Task: estimate the PBEsol result for Ca2Cu3PdGe2P2 (C2) (+0.8% biaxial strain in the (001) plane).
Answer: calculated band gap 0.00 eV

Q: What does GW (G₀W₀@HSE06) give for ZnScAlSe2Te2 (C2)?
A: The calculated smallest direct gap is 2.575 eV.

Task: estimate the r²SCAN result for AgCO3 (R-3c) ((0001) in-plane biaxial strain of +1%).
Answer: strain normal to the (0001) plane -1.579 %

Task: estimate the r²SCAN result for BaSeI (Immm) (constrained to the BaSeBr lattice).
Answer: calculated band gap 1.97 eV

Q: What does EAM (force field) give for Au3Ag4 (Immm) (+1.5% uniaxial strain along [100])?
A: The volume is 16.8 Å³ per atom.

Task: estimate the PBEsol result for Co3Zn2Ga (P-3m1).
Answer: formation energy -0.14 eV per atom

Q: What does HSE06 give for ZrIr2Co (P4/mmm)?
A: The calculated band gap is 0.00 eV.

Q: What does HSE12s+SOC give for HfNb3C2P2 (P3m1) (constrained to the TiNb3C2P2 lattice)?
A: The density of states within about 0.2 eV of the Fermi level is 0.207 states/eV per atom.